First-principles data

Formula & Space group & Case & Theory & Remark & Result \\
\hline
amorphous Ta2O5 with a surface OH density of 4.7 nm⁻² & - & Al atom (in C4H10Al; bonded to 2 C, and to 2 O of the surface) of the adsorbed product of the step O-H* + AlEt3 → O-AlEt2* + C2H6, 0.79 nm⁻² coverage & r²SCAN ΔSCF on r²SCAN+rVV10 geometries & not checked against measurements; one small patch, and a learned potential made the glass; the surface is metastable, as it has a lower form; the product may have lower forms & ΔBE(Al 2p3/2) relative to Al bound to 3 C in TEAl vapor -1.88 eV; initial-state part of the Al 2p3/2 shift (relative to Al bonded to 3 C in gaseous AlEt3) -0.77 eV; final-state (screening) part of the Al 2p3/2 shift (relative to Al bonded to 3 C in gaseous AlEt3) -1.11 eV \\
non-crystalline In-Ga oxide of metal composition In:Ga = 1:5 & - & O atom (bonded to 2 In and 2 Ga; 3.28 Å from the defect) at an O vacancy (charge 0; the missing O was bonded to 3 Ga; nearest metals Ga at 1.4 Å, Ga at 1.8 Å, Ga at 2.2 Å, Ga at 3.4 Å and Ga at 3.4 Å) & r2SCAN meta-GGA & not checked against measurements; a learned potential made the glass; with the core hole its sign may differ & O 1s binding energy shift in the initial-state approximation, relative to the O mean in the pristine film -0.17 eV; O 1s BE shift (initial state only, same atom, defective minus pristine) -0.08 eV \\
excess hydrogen atom in a-Ta4N & - & ensemble average over cells, tunneling effects ignored & PBEsol + harmonic transition-state theory on rescaled r²SCAN geometries and vibrations & not checked against measurements; for H in metallic glasses such barriers are mostly above the measured ones; a learned potential made the glass; may be off by several orders of magnitude & log₁₀(D/m² s⁻¹) at 25 °C -18.0; log₁₀(D/m² s⁻¹) at 100 °C -15.7; log₁₀(D/m² s⁻¹) at 400 °C -11.6 \\
m-HfO2 & - & lutetium-fluorine pair (Lu(Hf)–F(O)), O site with 3 Hf ligands, mean bond length 2.08 Å, net spin moment 0 μB when the charge is 0 and 1 μB when it is -1 & HSE06 hybrid DFT & depends on the cell's size; the host also self-traps holes; such energies were too low in their lab check & vertical optical emission energy, defect to valence band, charge -1 before capture 4.63 eV \\
rutile GeO2 & P42/mnm & Ag on Ge's site, charge -1, spin 1, about D2h symmetry, nucleus: O with 3 Ge at 1.86 to 1.90 Å, 4.38 Å from the atom with the most spin, mean of 2 alike & DD-PBE0 on HSE06 geometries & - & ¹⁷O hyperfine coupling (A_xx + A_yy + A_zz)/3 -6.81 MHz; ¹⁷O anisotropic HFCC A_aniso (A∥ = A_iso + 2A_aniso) -1.37 MHz; ¹⁷O quadrupole coupling constant 7.74 MHz; atomic spin population (Voronoi partitioning) 0.015 electrons \\
the reaction Si3H8* → SiH3SiH2SiH2* + H* on Si-terminated MnP-type RhSi(011) (axes b < a < c) precovered with 10.1 F per nm² & - & 1.58 nm² cell & rev-vdW-DF2 & the layer has a lower arrangement that the search missed; the surface itself rearranges; counts from the reactant's rearranged layer; may include a further rebuilding of the surface; a lower path, on which other bonds change too, may exist; the barrier may be too low, as DFT didn't follow the whole path; DFT didn't follow the whole path & Si-H bond length in the transition state (breaking bond) 2.33 angstrom; modulus of the imaginary harmonic frequency of the transition structure on a rigid slab 228 cm-1; net Bader charge of the adsorbate at the transition state 0.48 e; ΔE_ZPE‡ for the forward reaction -0.04 eV \\
the reaction HCHO* → HCO* + H* on Rh(100) & - & - & optB88-vdW//rev-vdW-DF2 & not checked against measurements & surface reaction energy ΔE, each adsorbate in its own cell -0.56 eV \\
Al3O3N in the amorphous state & - & one N2 molecule, site of lowest insertion energy in one supercell, nearest atom of the unperturbed glass 2.53 Å from its center, tightest contact N–O 2.59 Å & rev-vdW-DF2 on r²SCAN+rVV10 geometries & not checked against measurements; a learned potential made the glass; bonds of the glass change; for the intact gas, which may also react with the glass & dissolution energy (referenced to the free gas, negative if favorable) 1.18 eV \\
ZrHfO4 & Pc, No. 7 & nitrogen-nitrogen pair (N(O)–N(O)), polar orthorhombic phase, Hf and Zr in alternate (001) planes, charge +1, spin 1/2, on the O site with 1 Hf and 2 Zr at a mean 2.11 Å and the O site with 1 Hf and 2 Zr at a mean 2.11 Å, about C1 symmetry, nucleus: Zr with 6 O at 2.11 to 2.34 Å and 1 N at 2.19 Å, 3.03 Å from the atom with the most spin & HSE06 hybrid DFT & - & f-orbital spin population in the atom's PAW sphere 0.001 electrons \\
(NH2 + H)/AlN(10-10) (one Al-NH2 bond per top Al, one N-H bond per top N) & - & F atom (bonded to W; one of 6 alike) of intact adsorbed WF6, 1.08 nm⁻² coverage & r²SCAN+rVV10 & at best metastable, as a reacted form is lower; a bond of the surface opens & d(F–W) 1.89 angstrom; height above the topmost non-hydrogen atom of the adsorbate-free surface 2.4 angstrom \\
dissociation of adsorbed Co(CO)3(NO) into adsorbed Co(CO)3 and NO on the Co/Si-terminated CoSi(100) surface bearing 12.8 H atoms per nm² & - & A = 1.17 nm² & harmonic transition-state theory on RPBE//rev-vdW-DF2 & the layer rearranges into a higher form than its reference, and a lower one may exist; only an estimate, as no saddle converged; may be too fast, as any rise to the separated fragments isn't counted; further bonds break past the saddle & base-10 logarithm of the reaction probability per incident gas molecule at 300 °C, if not blocked by the layer -24.1 \\
V_O defect in the vicinity of the interface between a-Al2O3 and the (001) surface of SnO & - & 0.8 Å from interface 2 in a-Al2O3, coordinated by 2 Al & TASK & one site in one model; one charge is only metastable; the same calculation in HSE06 missed its lab check & defect transition level (+1/0) above E_V of SnO -0.50 eV \\